{"formula": "individual Y atom on substrate-free graphene with an isolated C monovacancy", "case": "TS for passing through the sheet", "xc": "r2SCAN+rVV10", "distance from the sheet's mid-plane [Å]": 0.13, "Bader charge of Y [e]": 1.99, "shortest Y-C distance [Å]": 2.24, "deformation energy of the sheet [eV]": 8.21}